| compound | symmetry | system | method | remark | theoretical E_g [eV] |
|---|---|---|---|---|---|
| Ti₂Te₃(100) surface | C2/m | 18.0-Å-thick slab | hybrid DFT (HSE06) | doubtful | 0.42 |
| BaHfP₂ | C2/m | - | HISS | - | 0.00 |
| AgCuAu₂Sn₂(110) surface | Cmme | 8.0-Å-thick slab | HISS | - | 0.00 |
| LaPt₄Zn₂Al(101̄0) surface | R3̄m | 3.7-Å-thick slab | hybrid DFT (HSE06) | - | 0.00 |
| InGa4As4Sb | Cm | (010) surface, 8.2 Å film | DFT-PBEsol | - | 0.88 |
| NaRhSe₂(112̄0) surface | R3̄m | 3.8-Å-thick slab | hybrid DFT (HSE06) | - | 0.00 |
| ScTaO4 | P2/m | - | rVV10 | - | 3.21 |
| Ba₃Pd₃Cu(001) surface | C2/m | 14.9-Å-thick slab | hybrid DFT (HSE06) | - | 0.00 |
| ZrTi4Mn | C2/m | (110) surface, 7.8 Å film | DFT-PBEsol | - | 0.00 |
| SrTeF₆ | C2/m | - | hybrid DFT (HSE06) | - | 5.70 |
| Cd3Zn2SeTe2S2 | Pm | - | hybrid DFT (HSE06) | - | 1.45 |
| WRu₄Al₃(100) surface | I4/mmm | 6.4-Å-thick slab | DFT-PBEsol | - | 0.00 |
| La₂TaNbO₈ | Cm | - | DD-r2SCANH | - | 5.13 |
| LaAuGaAl₂(100) surface | Imm2 | 6.5-Å-thick slab | HSE03 | - | 0.00 |
| Ba₁₂AlZn₂ | I4/m | - | optB88-vdW | - | 0.00 |
| PtPd6Au2 | C2/m | (001) surface, 15.8 Å film | DFT (r2SCAN) | - | 0.00 |
| Y2Ni2Sn | Immm | (010) surface, 11.1 Å film | hybrid DFT (HSE06) | - | 0.00 |
| BaSbO₂Cl(100) surface | Cmcm | 11.6-Å-thick slab | hybrid DFT (HSE06) | - | 2.83 |
| Fe₅Si(101) surface | P4/mmm | 10.6-Å-thick slab | hybrid DFT (HSE06) | - | 0.00 |
| GaSn2Bi | I-42d | - | hybrid DFT (HSE06) | - | 0.00 |
| KAs(001) surface | P2₁2₁2₁ | 5.8-Å-thick slab | hybrid DFT (HSE06) | - | 1.33 |
| TiVMoCo(110) surface | P4mm | 8.5-Å-thick slab | hybrid DFT (HSE06) | - | 0.00 |
| YIr3B2 | P6/mmm | - | DFT-PBEsol | - | 0.00 |
| LuPb₂(110) surface | I4/mmm | 10.9-Å-thick slab | DFT (r2SCAN) | - | 0.00 |
| ordered ZrS₁.₅Se₀.₅ | Pmn2₁ | nanosheet, 2L | HSEsol | - | 1.46 |
| AlAsSiS | P3m1 | sheet, 2 layers | HSEsol | - | 1.63 |
| Pd4CuSn | C2/m | (010) surface, 8.6 Å film | DFT (r2SCAN) | - | 0.00 |
| In₂Al₂PAs₃ | Cmm2 | - | hybrid DFT (HSE06) | - | 1.74 |
| BaCuSi(112̄0) surface | P6̄m2 | 6.2-Å-thick slab | hybrid DFT (HSE06) | - | 0.00 |
| AcOH | R-3m | (10-10) surface, 4.8 Å film | hybrid DFT (HSE06) | - | 2.39 |
| SnCdS2 | P-3m1 | - | hybrid DFT (HSE06) | - | 0.71 |
| NbMo₂S₂Se₄ | Cm | nanosheet, 2L | HSE06+D3(BJ) | - | 0.00 |